First-principles data

compound & symmetry & system & method & result \\
\hline
Mo$_2$V$_2$Ge$_3$Si$_5$ & #38 & - & AM05 & theoretical band-gap energy 0.00 eV \\
fluorite-type CoSi$_2$ & - & +3% shear strain between [001] and [110] & DFT-PBE & average nearest-neighbour interatomic distance 2.307 Å; shortest Co–neighbor distance in the first coordination shell 2.307 Å; first-shell Co bond distance (max.) 2.333 Å \\